crystal & space group & case & method & remark & result \\
\hline
RuTa$_{2}$O$_{7}$F & Cmmm, no. 65 & - & Boltzmann equation in r²SCAN & without scattering by spins & r2SCAN anisotropy ratio (max/min) of the lattice thermal conductivity κ$_{L}$ at 300 K 1.43; lattice thermal conductivity along the least conductive direction at 300 K (r2SCAN) 12.1 W/mK; directionally averaged lattice thermal conductivity κ$_{L}$ at 300 K from the r2SCAN phonon BTE 14.23 W/mK \\
ScGe2 & Cmcm & compare: mixture & LDA against the same mixture relaxed again & - & formation energy with respect to competing phases (LDA) -51 meV per atom \\